Calculated properties

r2SCAN gives the (110) surface of Hf3InB in Pm-3m (ending in HfInB over 2 Hf) a vacuum work function of 4.3 eV.
r2SCAN gives a (11-20)-oriented surface of Sc₃IrGa₃Ge₂ in P-62m (top layer Ga, then 2 Sc) a vacuum work function of 3.3 eV.
r2SCAN predicts that a (001)-oriented surface of Tm₂MgGe₂ in P4/mbm (top layer MgGe₂, then 2 Tm) has a vacuum work function of 4.3 eV.
r2SCAN gives the (001) surface of Sr3Fe2O7 in I4/mmm (ending in O over Sr) a vacuum work function of 2.9 eV.
r2SCAN gives a (011)-oriented surface of Zr₂TiN in Immm (top layer Zr, then N) a vacuum work function of 3.4 eV.
r2SCAN gives the (11-21) surface of La2Zn6Ge3 in P-62m (ending in half a plane of Zn over 4 Zn) a vacuum work function of 3.6 eV.
r2SCAN predicts that the (11-20) surface of ZrTi3Sb4 in R3 (ending in half a plane of Sb over TiSb) has a vacuum work function of 4.4 eV.
r2SCAN predicts that the (111) surface of L12 Fe3Al in Pm-3m (ending in Fe3Al over Fe3Al) has a vacuum work function of 4.8 eV.
r2SCAN predicts that a (101)-oriented surface of BaIn₄ in I4/mmm (top layer Ba, then In) has a vacuum work function of 2.2 eV.
r2SCAN predicts that a (20-1)-oriented surface of Hf₂Nb₂C₃ in C2/m (top layer Hf, then C) has a vacuum work function of 3.8 eV.
r2SCAN+rVV10 gives a (10-10)-oriented surface of Ba₂Zn₂Bi₂O in P6₃/mmc (top layer Ba (out of 4 Ba), then Zn₂O (out of Zn₂Bi₂O), 2 Bi (out of Zn₂Bi₂O), 3 Ba (out of 4 Ba) and Zn₂Bi₂O) a vacuum work function of 2.2 eV.
r2SCAN predicts that a (100)-oriented surface of Sc₃AgZn₂ in P4/mmm (top layer half a plane of AgZn₂, then 3 Sc) has a vacuum work function of 3.8 eV.
r2SCAN predicts that a (100)-oriented surface of Y₂MgFeC in P4/mmm (top layer YMg, then YFeC) has a vacuum work function of 3.8 eV.
r2SCAN gives a (110)-oriented surface of L12 YPt₃ in Pm-3m (top layer YPt, then 2 Pt) a vacuum work function of 3.1 eV.
r2SCAN gives a (112)-oriented surface of Sr₂Zn₄Ga₃Sn in P-4m2 (top layer Ga, then Zn) a vacuum work function of 3.7 eV.
r2SCAN predicts that a (10-10)-oriented surface of Co₂Ga₂Ge in P-3m1 (top layer CoGa, then CoGa) has a vacuum work function of 4.5 eV.
r2SCAN gives the (101) surface of Zr4GaSi in I422 (ending in Zr over Si) a vacuum work function of 3.4 eV.
r2SCAN gives a (010)-oriented surface of Hf₃AlN in Cmcm (top layer half a plane of Al, then 2 Hf) a vacuum work function of 4.8 eV.
r2SCAN gives the (101) surface of TbPt2Si in Pnma (ending in Tb over Tb and Pt2Si) a vacuum work function of 3.1 eV.
r2SCAN gives the (101) surface of Ba11In6O3 in I4/mcm (ending in half a plane of Ba over Ba and In) a vacuum work function of 2.2 eV.
r2SCAN gives a (101)-oriented surface of kesterite-type copper zinc tin selenide (top layer half a plane of Cu, then Se and Cu) a vacuum work function of 5.2 eV.
r2SCAN gives a (10-10)-oriented surface of ScAgGe in P-62m (top layer half a plane of Ag, then Ge) a vacuum work function of 4.3 eV.
r2SCAN predicts that a (110)-oriented surface of vasilite (Pd₁₆S₇) (top layer Pd, then 2 Pd) has a vacuum work function of 4.7 eV.
r2SCAN gives the (100) surface of YSc2AlC in P4/mmm (ending in ScAl over YScC) a vacuum work function of 3.2 eV.